Calculated properties

Crystal; Space group; System; Functional; Remark; Result
gas-phase dissociative electron attachment e⁻ + AlMe2(O2CH) → AlMe2⁻ + O2CH; -; -; r2SCAN-D4//ωB97X-D3(BJ); not checked against measurements; thermochemical threshold energy at 0 K 4.94 eV
N vacancy near the interface of pseudomorphic Al0.25Ga0.75N on GaN(0001); -; 6.0 Å deep in Al0.25Ga0.75N, from interface 1 (Ga-polar (0001) GaN against Al0.25Ga0.75N), coordinated by 1 Al and 3 Ga; HSE06; one site in one model; "net spin moment (charge state +3) 0.00 μB; shortest distance across the vacancy, Ga-Ga (charge state +3) 3.85 Å"
interstitial O2 in an amorphous In–Ga–Zn oxide with atomic ratio In:Ga:Zn = 10:1:1; -; at a site next to a void, relaxing in charge state 0 to triplet O2 with one O–Zn bond of 2.49 Å and the other O not bonded to any metal; DD-PBE0; "a learned potential made the glass; not checked against measurements, and a related check on crystals missed; one site in one model; includes a lasting rearrangement of the glass"; "transition level below conduction band (0/-2) 0.83 eV; transition level below conduction band (0/-1) 0.48 eV; transition level below conduction band (-1/-2) 1.18 eV"
gaseous ReOF⁺; -; quartet, cation of: fluorooxorhenium; ωB97X-D3(BJ); -; "Re-O distance 1.641 Å; Re-F distance 1.812 Å; F-Re-O angle 138 degrees"
α-cristobalite SiO2(101) with 4.9 single silanols per nm²; -; "etch step (*O)3Ti(OH) + HF(g) + H2O(g) → (*O)3TiF + H2O(g) + H2O(g) (HF replacing OH, with H2O as the proton's relay; Ti in place of the reacting Si atom), 1.63 nm² cell"; r2SCAN+rVV10; "the saddle covers only a later part of the step; charges from the smooth valence density"; "Bader charge of the reacting Ti atom at the transition state 2.33 e; Bader charge of the reacting F atom at the transition state -0.68 e"
Mo; Im-3m; B migration by the interstitial mechanism; PBEsol on rescaled r2SCAN geometries; the same calculation in r2SCAN missed its lab check on diffusivities; "migration barrier for diffusion in three dimensions (without zero-point energy) 1.24 eV; migration barrier for diffusion in three dimensions (with zero-point energy from r2SCAN) 1.20 eV"
SnTaS2; P63/mmc, hexagonal; geometry optimized at the r²SCAN level; LAK + Boltzmann transport with a constant mean free path; "the same calculation in r2SCAN missed its lab check; may not be converged; so anisotropic that a polycrystal's value can lie far from the mean"; "ordinary weak-field Hall coefficient at 295 K (negative if electron-like) (field along a) 3.41 ×10⁻¹⁰ m³/C; ordinary weak-field Hall coefficient at 295 K (negative if electron-like) (field along c) -1.79 ×10⁻¹⁰ m³/C; ordinary weak-field Hall coefficient at 295 K (negative if electron-like) (averaged over directions) 1.68 ×10⁻¹⁰ m³/C"
solid HfF4; C2/c; etch reaction HfF4(s) + 4 HI(g) → HfI4(g) + 4 HF(g); ωB97M-V//r2SCAN+rVV10; only r2SCAN+rVV10 has a lab check's verdict; overall reaction energy per atom removed 4.13 eV
monoclinic HfO2; P21/c; interstitial H next to interstitial H, net spin 1 μB at charge -1 and 0 μB at charge -2, in a metastable form at charge -1; r²SCAN; "one charge is never the lowest (negative U); it has rearranged away from the named sites; the pair isn't bound at some charges; this method missed its lab check"; "transition level above valence band (-1/-2) 2.11 eV; transition level below conduction band (-1/-2) 2.48 eV"
CCHCHCHCHO on Ni(111); -; -; r2SCAN+rVV10//rev-vdW-DF2; the same calculation in rev-vdW-DF2 missed its lab check; formation energy (against CH4(g), H2O(g) and H2(g)) 6.01 eV
O vacancy next to 2 substitutional N on 2 neighboring O sites, near the interface of amorphous Al2O3 on amorphous InGaZnO4; -; a-InGaZnO4 side of interface 2, d = 0.7 Å; r²SCAN; "one site in one model; one charge is only metastable; the glass itself may hold the carrier; includes a wider rearrangement of the stack; an unsure charge correction; the same calculation in HSE06 missed its lab check"; transition level above valence band of amorphous InGaZnO4 (+3/+2) 1.58 eV
the aqueous conversion of [Cu(C2H3N3)(OH)] (linear, singlet, ligand bound by 1 ring N, protonated at ring N) to [Cu(C2H2N3)(H2O)] (linear, singlet, ligand bound by 1 ring N); -; "balanced by liquid water; ligand, in any protonation state: 1,2,4-triazole"; PBE0-D3(BJ)/SMD//B3LYP-D4 with no outer waters; not checked against measurements; standard Gibbs energy change at 25 °C 0.3 kJ/mol
fluorinated anatase TiO2(101), with 10.3 F per nm²; -; reaction Ti* + 4 F* + 3 CH4(g) → Ti vacancy + TiF(CH3)3(g) + 3 HF(g) at a top Ti atom (originally bonded to 4 O and 2 F), cell area 1.16 nm²; ωB97M-V//r2SCAN+rVV10; r2SCAN+rVV10 missed its lab check on which materials etch; overall reaction energy per atom removed 10.08 eV
SiH3N(CH3)2 on Si-terminated NiSi2(111); -; -; optB88-vdW//rev-vdW-DF2; the same calculation in rev-vdW-DF2 missed its lab check; "adsorption energy (negative if bound) -0.97 eV; formation energy (against CH4(g), NH3(g), SiH4(g) and H2(g)) 0.61 eV"
non-crystalline In–Ga–Zn oxide with [In]:[Ga]:[Zn] = 3:1:2; -; "O atom (bonded to 1 In and 2 Ga; 2.75 Å from the defect) at an O vacancy holding one H (charge +1; as H on metal; the missing O was bonded to 2 In and 1 Ga; nearest metals Ga at 1.8 Å, In at 2.2 Å, In at 2.4 Å, Ga at 3.4 Å and Zn at 3.5 Å)"; r²SCAN; "such values missed their lab check; a learned potential made the glass"; "quadrupole coupling C_Q of ¹⁷O 4.38 MHz; field-gradient asymmetry η 0.18"
amorphous Si2N2O with 1.7 NH2, 3.4 OH and 3.4 NH per nm²; -; etch step (*NH)2(*O)SiF + HF(g) → (*NH)(*O)SiF2 + *NH2 (HF breaking the Si-N back bond, with a neighbouring group of the surface as the proton's relay), at a site where one Si atom starts bonded to F at 1.59, O at 1.64, N at 1.69, N at 1.71 Å, 1.18 nm² cell; r2SCAN+rVV10; "its edge-sharing tetrahedra may be unusually reactive; one patch of a glass that a learned potential made; one site of one small amorphous model; the surface is metastable, as it has a lower form"; "length of the new Si-F bond in the product 1.58 Å; length of the new N-H bond in the product (shorter of two) 1.01 Å; length of the new N-H bond in the product (longer of two) 1.01 Å"